{"formula": "Co4NbSi4V3", "sg": "Pm", "xc": "r²SCAN", "mean distance d_avg of the 11 nearest atoms from the Nb site [Å]": 2.685}